Br2 F1 In1 Sn1 [P2_1/m, #11]
functional: r2SCAN+rVV10
computed smallest direct gap: 2.49 eV
computed electronic band gap Eg with SOC included: 2.33 eV